compound  space group  system  method  remark  result
SnZn$_4$Se$_5$  No. 139  at 15 gigapascals  DFT (r2SCAN)  -  cell length a 3.698 Å; unit cell dimension c 25.80 Å; theoretical density 7.298 g/cm^3; average nearest-neighbor distance 2.522 Å; minimum first-shell distance around Sn 2.615 Å; maximum distance from Sn to its first-shell neighbors 2.696 Å
LaTi$_7$O$_{12}$  No. 204  -  DFT (r2SCAN)  -  net magnetic moment μ 0.35 Bohr magnetons per atom
Hf7Mo  I4/mmm  -  DFT (PBEsol)  -  formation energy 0.11 eV/atom
TiNi$_6$Zn  No. 187  -  DFT (PBEsol)  -  mean density of states in a window of roughly ±0.2 eV centred on E$_F$ 1.096 states/eV per atom; spin polarization around the Fermi energy -17.84 %; largest local magnetic moment (spin contribution) 0.089 Bohr magnetons
Rb$_2$TlAs  No. 38  -  SevenNet-0 (machine-learned potential)  -  Voigt–Reuss–Hill shear modulus 5.07 GPa; Hill-averaged Young's modulus 13.14 GPa; isotropic Poisson ratio (VRH) 0.297; isotropic aggregate V$_P$ 1.976 km/s; isotropic aggregate V$_S$ 1.062 km/s; θ$_D$ from elastic constants 101.9 K
VPt$_2$S$_6$  No. 164  at 4 gigapascals  rev-vdW-DF2+SOC  -  net magnetic moment μ 0.13 Bohr magnetons per atom
AlIn5As6  P31m  -  hybrid DFT (HSE06)  -  calculated minimum vertical band gap 0.808 eV
Mo$_2$Al$_3$  No. 139  (001)-plane biaxial strain: -2.4%  DFT-LDA  -  mean density of states in a window of roughly ±0.2 eV centred on E$_F$ 0.600 states/eV per atom
BiGaSO$_6$  No. 149  -  hybrid DFT (HSE06)  -  theoretical density 6.710 g/cm^3; average nearest-neighbor distance 1.777 Å; cell length a 4.866 Å; unit cell dimension c 4.910 Å; average distance from the S site to its 6 nearest neighbors 1.667 Å
Li$_2$SnGeS$_4$  No. 8  (100)-plane biaxial strain: -1.5%  DFT (PBEsol)  -  average volume per atom 20.4 Å³ per atom
TlCoF$_6$  No. 148  -  PBEsol+DMFT  -  maximum PM-phase persistent d-shell moment 3.805 Bohr magnetons; maximum instantaneous local moment of a d shell 3.829 Bohr magnetons
Hf$_2$N$_2$BrI  No. 25  -  DFT-LDA  -  CBM effective mass 0.39 mₑ
orthorhombic Cu2ZnTiS4  Pmn21, #31  -  DFT (r2SCAN)  -  average volume per atom 18.9 Å³ per atom
Pb$_4$H$_6$Cl$_{10}$Si$_4$  No. 2  -  HSE06+D3(BJ)  -  calculated minimum vertical band gap 2.991 eV
SnBr$_2$I$_2$  No. 15  -  rev-vdW-DF2  -  CBM effective mass 0.65 mₑ
Zn$_5$HgSe$_3$Te$_3$  No. 156  at 1.5 gigapascals  DFT (PBEsol)  -  E$_{onset}$ (α = 10 μm⁻¹) 2.514 eV; reflectivity at 589 nm 28.77 %; n at 589 nm 3.290; absorption index k at 589 nm 0.266; n at 193 nm 1.653; absorption index k at 193 nm 2.464
RaPb$_2$P$_2$  No. 164  -  TM  -  average volume per atom 31.2 Å³ per atom
SrBiSbB2O7  R3  -  hybrid DFT (HSE06)  -  calculated minimum vertical band gap 4.005 eV; hole effective mass (harmonic mean over directions) 1.319 mₑ
C10H4N2S2  P-1  +1% biaxial strain in the (010) plane, other dimensions held  HSE06+D3  doubtful  CBM effective mass 2.41 mₑ
Mg$_2$Be$_4$Se$_3$Te$_3$  No. 156  at the lattice parameters of Cd$_2$Be$_4$Se$_3$Te$_3$  DFT-LDA  -  CBM effective mass 0.22 mₑ
Hf$_3$Ta$_2$TiN$_6$  No. 156  -  sX-LDA  -  calculated band gap 0.00 eV
Nb$_2$TaSiGe$_5$  No. 5  (001)-plane biaxial strain: +1.2%  DFT-LDA  -  calculated band gap 0.00 eV
CaPd4O8  R-3m  -  MS0  -  mean density of states in a window of roughly ±0.4 eV centred on E$_F$ 0.731 states/eV per atom
HfZrVS$_6$  No. 156  -  PET-OMat-S+D3(BJ) (machine-learned potential)  -  average volume per atom 20.0 Å³ per atom
TaNbZr$_2$Ti$_4$As$_4$  No. 38  -  DFT-LDA  doubtful: it includes the strain energy of another functional's geometry  formation energy -0.84 eV/atom
WRu$_4$  No. 87  -  DFT (r2SCAN)  -  compression modulus 328 GPa
CoPtNi$_2$  No. 123  -  DFT-LDA  doubtful  ⟨v$_F$⟩ 2.470 10⁵ m/s
Ta$_4$Co$_7$Ag  No. 166  [1$\bar{1}$00] axis strained uniaxially by -1%  DFT (r2SCAN)  -  mean density of states in a window of roughly ±0.4 eV centred on E$_F$ 1.048 states/eV per atom; spin polarization around the Fermi energy -1.79 %; largest local magnetic moment (spin contribution) 1.643 Bohr magnetons; strain energy per atom 0.828 meV atom⁻¹; longitudinal stress in uniaxial tension (+) or compression (−) -2.203 GPa
SrCuO2  Cmcm  -  CHGNet 0.3.0 (machine-learned potential)  -  average volume per atom 14.6 Å³ per atom
Y$_2$Ni$_4$In$_3$  No. 164  -  AM05  doubtful: it includes the strain energy of another functional's geometry  formation energy -0.30 eV/atom
Pd$_4$CuAu  No. 12  -  BEEF-vdW  -  average volume per atom 15.7 Å³ per atom
Ba3Ag3Cd2InGe6  F222  -  DFT (r2SCAN)  -  average volume per atom 24.1 Å³ per atom